1. InGaZnO₄ (amorphous, quench rate = 270 K/ps), O atom (bonded to 1 Ga and 2 Zn; 3.53 Å from the defect) at an O vacancy holding one H (charge -1; as H on metal; the missing O was bonded to 1 In, 1 Ga and 2 Zn; nearest metals Ga at 1.9 Å, In at 2.2 Å, Zn at 2.2 Å, Zn at 2.7 Å and Zn at 3.6 Å): HSE06 on r²SCAN geometries (remark: such values missed their lab check; a learned potential made the glass; it may ionize in a larger cell; metals trap two of the electrons, and in HSE06 such forms are almost never as stable as charge +1) C_Q (e²qQ/h) of ¹⁷O 5.16 MHz